Simulation summary

| Compound | Case | Functional | Remark | Filled KS defect level vs. CBM, q = 0 [eV] |
|---|---|---|---|---|
| V_O defect in amorphous InGaZnO4 with a low density of 4.75 g/cm³ | mean value for 3 oxygen sites, each 3-fold coordinated by indium | HSE06 | a learned potential made the glass; probably too shallow; leaves out levels buried in the valence band | -1.42 |